Simulation summary

compound	case	theory	remark	average length of the bonds undergoing the stretching vibration [angstrom]
a-SiO₂ (4.1 OH/nm²)	band of the antisymmetric Si-O stretch of O bonded to C and Si (mixed with the skeletal bend at Si bonded to C and three O; one mode per cell) at the reacting site after the step O-H* + SiPh(OMe)3 → O-SiPh(OMe)2* + MeOH, simulation cell of 1.5 nm²	rev-vdW-DF2	one small patch, and a learned potential made the glass; the product may have lower forms	1.644